r²SCAN with semicore states run on reduced-density amorphous InGaZnO4 (ρ = 5.53 g cm⁻³), In atom (bonded to 5 O at 2.01 to 2.22 Å), quenched, defect-free, sample ID 4 (remark: such values missed their lab check, which had only other elements; a learned potential made the glass; the sign means little, as η is near 1) finished: nuclear quadrupole interaction constant C_Q(¹¹⁵In) = -295 MHz